Task: estimate the r2SCAN result for Ba₄La₆Si₆O₂₅ in Pm, #6.
Answer: formation energy -3.44 eV/atom

Task: estimate the r2SCAN+D4 result for AlGeS in R-3m.
Answer: formation energy -0.66 eV/atom